## Rh [Fm-3m], isolated 0.22 nm thick (111) slab, 1-atom-thick layer
RPBE on rescaled r2SCAN geometries results
density of states at the Fermi level: 2.30 states/(eV atom)

## Co [P63/mmc], randomly placed P atoms on Co sites, 12.0 per 100 lattice sites, begun with parallel moments
r2SCAN on PBEsol geometries results
remark: this functional tends to overestimate metals' moments
density of states at the Fermi level: 0.73 states/(eV atom)

## W [Im-3m], free-standing 0.62 nm diameter [100] nanowire, 6 atoms per repeat
r²SCAN results
density of states at the Fermi level: 1.17 states/(eV atom)

## Al [Fm-3m], isolated 1.38 nm thick (111) slab, 6-layer slab
RPBE on rescaled r2SCAN geometries results
density of states at the Fermi level: 0.450 states/(eV atom)

## Ru [P6_3/mmc], isolated 0.43 nm thick (0001) slab, 2-layer slab
r²SCAN results
density of states at the Fermi level: 1.03 states/(eV atom)

## Mo2N [I4_1/amd], freestanding [110]-oriented nanowire, 0.55 nm in diameter,, 12 atoms/cell, cell formula Mo8N4
PBEsol + non-self-consistent spin-orbit coupling on rescaled r2SCAN geometries results
remark: partly reconstructed from the ideal cut; functionals differ widely on its moments; its moments gain little, and may vanish with more k-points
density of states at the Fermi level (broadened, with the Fermi level inside its gap): 0.387 states/(eV atom)

## Ni2Al3 [P-3m1], randomly distributed Al_Ni substitutional defects, concentration 30% on the nickel sublattice, 12.0 per 100 sites overall
r2SCAN on PBEsol geometries results
remark: many defects may have changed form on relaxing
density of states at the Fermi level: 0.30 states/(eV atom)

## TiN [Fm-3m], free-standing 2.99 nm thick (110) film, 20 atomic layers
PBEsol on rescaled r2SCAN geometries results
density of states at the Fermi level: 0.417 states/(eV atom)

## RuAl [Pm-3m], isolated 1.12 nm thick (111) slab, 13 atomic layers thick, Al-terminated top and bottom, top side covered with 6.5 ordered H adatoms per nm²
RPBE on rescaled r2SCAN geometries results
density of states at the Fermi level (per atom of the conductor): 1.04 states/(eV atom)

## a-NbSi2, quenched from the melt
GGA-PBEsol results
remark: a learned potential made the glass
density of states at the Fermi level: 0.46 states/(eV atom)
energy above the P6222 crystal: 0.394 eV/atom

## a-Mo80Al20, quenched from the melt
LDA on PBEsol geometries results
remark: one sample is partly crystalline; not fully relaxed; a learned potential made the glass
density of states at the Fermi level: 0.75 states/(eV atom)

## Cu [Fm-3m], isolated 2.27 nm thick (111) slab, 11-layer slab
PBEsol on rescaled r2SCAN geometries results
density of states at the Fermi level: 0.309 states/(eV atom)

## RuSi [Pm-3m], randomly distributed Si_Ru substitutional defects, concentration 24% on the ruthenium sublattice, 11.8 per 100 sites overall
r2SCAN on PBEsol geometries results
remark: the lattice partly rebuilt itself on relaxing; a cell changed shape, which a film might not allow; not fully relaxed
density of states at the Fermi level: 0.26 states/(eV atom)

## IrAl [Pm-3m], isolated 1.06 nm thick (110) slab, 5 layers of atoms, upper face decorated with ordered oxygen adatoms at an areal density of 7.9 nm⁻²
PBEsol on rescaled r2SCAN geometries results
density of states at the Fermi level (per atom of the conductor): 0.277 states/(eV atom)

## IrSi [Pnma], chemical (antisite) disorder, degree of long-range order η = 0.90, 1 for perfect order, 0 for a random alloy
LDA on PBEsol geometries results
remark: a cell changed shape, which a film might not allow
density of states at the Fermi level: 0.31 states/(eV atom)
energy above the perfect crystal: 0.102 eV/atom

## Os [P6_3/mmc], isolated 3.02 nm thick (0001) slab, 14-layer slab
r²SCAN results
density of states at the Fermi level: 0.607 states/(eV atom)

## MoP [P-6m2], freestanding [2-1-10]-oriented nanowire, 1.58 nm in diameter,, 44 atoms/cell, cell formula Mo22P22
RPBE on rescaled r2SCAN geometries results
remark: functionals differ widely on its moments
density of states at the Fermi level: 0.652 states/(eV atom)

## TaAs [I4_1md], isolated 0.52 nm thick (100) slab, 3-layer slab
r²SCAN results
density of states at the Fermi level: 0.494 states/(eV atom)

## CuAl [C2/m], antisite disorder, long-range order parameter 0.90, where 1 is ordered and 0 random
LDA on PBEsol geometries results
density of states at the Fermi level: 0.21 states/(eV atom)
energy above the perfect crystal: 0.033 eV/atom

## RhSi [Pnma], freestanding [010]-oriented nanowire, 0.47 nm in diameter,, 4 atoms/cell, cell formula Rh2Si2
r²SCAN results
density of states at the Fermi level: 0.726 states/(eV atom)

## Mo [Im-3m], isolated 3 nm thick (100) slab, 19-layer slab
RPBE on rescaled r2SCAN geometries results
density of states at the Fermi level: 0.628 states/(eV atom)

## Al3Ti [I4/mmm], randomly distributed Ti_Al substitutional defects, D0_22 phase, defects on 8% of Al sites, or 6.2 per 100 total sites
r2SCAN on PBEsol geometries results
density of states at the Fermi level: 0.53 states/(eV atom)

## a-Rh35Al65, quenched from the melt
GGA-PBEsol results
remark: a learned potential made the glass
density of states at the Fermi level: 0.31 states/(eV atom)

## Al3Zr [I4/mmm], random vacancies on the Al sublattice, D0_23 structure, 5.8 defects per 100 lattice sites, i.e. 8% of the Al sublattice
r2SCAN on PBEsol geometries results
density of states at the Fermi level: 0.34 states/(eV atom)